Relaxed structures from a DFT study of an ordered alloy with Ga on 1 of 16 C sites in C (Fd-3m); neutral C15Ga cell of symmetry F-43m, in shear on (111) along [11-2]

They can include metastable forms, forms that only their symmetry keeps from distorting, and reference structures, such as a clean host or a free molecule. Many lattices were held, and may come from another functional.

The crystal with its guest (C15Ga), relaxed in r2SCAN with the lattice free:
{"group": "F-43m", "cell": {"a": 7.421}, "sites": [["C", "4c", 0.25, 0.25, 0.25], ["C", "16e", 0.1118, 0.1118, 0.6118], ["C", "16e", 0.1262, 0.1262, 0.1262], ["C", "24f", 0, 0, 0.2548], ["Ga", "4d", 0.25, 0.25, 0.75]]}
